## Be2 Se1 Te3 Zn2 (Pm)
GGA-PBEsol results
average volume per atom: 23.5 Å^3/atom

## Al6 Cu1 (Fmmm)
EAM (force field) results
average volume per atom: 16.0 Å^3/atom